tetragonal SnZnAgNaS<sub>4</sub> (I-4, #82) was studied in DFT (LDA), where its bulk modulus equals 56 GPa. Within MACE-MPA-0 (machine-learned potential), orthorhombic Ca<sub>4</sub>SiGeO<sub>8</sub> (F222, #22) is found to have a formation energy of -2.96 eV per atom. In4GaP4As (Imm2) was studied in r²SCAN+SOC, where its formation energy equals -0.39 eV per atom. rhombohedral VSrO<sub>2</sub> (R-3m, #166) was studied in DFT-HSE06 (remark: not the ground state), where its calculated band gap equals 1.66 eV. Within WC, tetragonal AuVNb<sub>2</sub> (P4/mmm, #123) is found to have a density of states within about 0.2 eV of the Fermi level of 0.903 states/eV per atom and a mean Fermi velocity of 3.797 10⁵ m/s. tetragonal tungsten(VI) sulfide (P4/ncc, #130) was studied in r²SCAN+rVV10 (remark: doubtful: it includes the strain energy of another functional's geometry), where its formation energy equals -0.43 eV per atom. Within DFT-r2SCAN, cubic PbRhZrLi (F-43m, #216) is found to have a formation energy of -0.62 eV per atom. SrAl2S4 (I422) (+0.8% biaxial strain in the (110) plane) was studied in PBEsol+D3(BJ), where its calculated band gap equals 3.40 eV. Within PET-OMat-S (machine-learned potential), monoclinic Ru<sub>2</sub>Mo<sub>2</sub>CN (Pm, #6) is found to have a bulk modulus of 283 GPa. rhombohedral MoNa<sub>2</sub>Br<sub>6</sub> (R-3, #148) (-4.5% [11-20] uniaxial strain, lateral dimensions fixed) was studied in rVV10, where its density of states within about 0.2 eV of the Fermi level equals 0.573 states/eV per atom, its spin polarisation near the Fermi level equals 100 %, its largest spin moment on one atom equals 1.651 μB, its energy relative to the unstrained cell equals 6.511 meV/atom and its uniaxial stress, positive in tension equals -1.756 GPa. Within TASK, monoclinic BiHgOTe (C2, #5) is found to have an electron effective mass of 0.35 electron masses. Ba2InO3Br (P4/nmm) (-1% biaxial strain in the (001) plane) was studied in DFT-PBEsol, where its volume equals 19.5 Å³ per atom. tetragonal PdNb<sub>2</sub> (I4/mcm, #140) (keeping the Nb<sub>2</sub>Ni lattice) was studied in DFT-HSE06, where its density of states within about 0.2 eV of the Fermi level equals 0.841 states/eV per atom. Within DFT-r2SCAN, orthorhombic In<sub>2</sub>VTi<sub>3</sub>Hf<sub>2</sub>C<sub>2</sub> (Fmmm, #69) (remark: doubtful: the cell and its end members may not have kept one structure) is found to have an energy of mixing from HfTi2InC and HfV2InC in the P4/mmm structure of 3.301 meV/atom. Within DFT-r2SCAN, KLi2VO4 (I-42m) is found to have a lowest optical phonon at the zone centre (negative if imaginary) of 158.4 cm⁻¹. yavapaiite-type BaGeP<sub>2</sub>O<sub>8</sub> was studied in DFT-r2SCAN, where its formation energy equals -2.56 eV per atom.